First-principles data

Compound & Theory & Remark & Enthalpy barrier at 298 K for one step [kJ mol⁻¹] \\
\hline
gas-phase reaction Al(C2H5)2Cl → AlH(C2H5)Cl + C2H4 & r2SCAN-D4//PBE0-D3(BJ) & the same calculation in ωB97M-V missed its lab check on main-group barriers; the saddle lies below the separated products & 120.8 \\